First-principles data

According to RPBE//rev-vdW-DF2, the dissociation of adsorbed SiBr4 into adsorbed SiBr3 and Br on Mo(110) (remark: it probably has a faster way to split; no saddle, as the path falls straight to the products; a reactant or product has no intact minimum; further bonds break past the saddle) has an energy of the proposed path's top relative to the gas-phase reactant of -2.24 eV.

According to RPBE//rev-vdW-DF2, the dissociation of adsorbed SiH3CH3 into adsorbed SiH2CH3 and H on Ru(0001) (remark: it probably has a faster way to split; no saddle was found on the path; a reactant or product has no intact minimum) has an energy of the proposed path's top relative to the gas-phase reactant of -1.42 eV.

At the optB88-vdW//rev-vdW-DF2 level, the dissociation of adsorbed SiH3F into adsorbed SiH2F and H on Rh(111) (remark: the same calculation in rev-vdW-DF2 missed its lab check; it probably has a faster way to split; no saddle was found on the path; a reactant or product has no intact minimum; further bonds break past the saddle) shows an energy of the proposed path's top relative to the gas-phase reactant of -0.19 eV.